Calculated properties

* SiO2 in non-crystalline form, one Xe atom, at the bottleneck of one simulation cell, within a ring of 8 Si and 8 O, centered 2.06 Å from the nearest atom of the unperturbed glass, shortest contact Xe···O 2.79 Å: r2SCAN+rVV10 (remark: not checked against measurements; a learned potential made the glass) overall permeation barrier along the optimal minimum-energy path (MEP) through the glass, referenced to the isolated gas species 2.44 eV, diffusion barrier (highest point on the lowest-barrier path through the glass, relative to the lowest-energy site) 2.74 eV, zero-point energy (ZPE) correction to the energy barrier for permeation 0.02 eV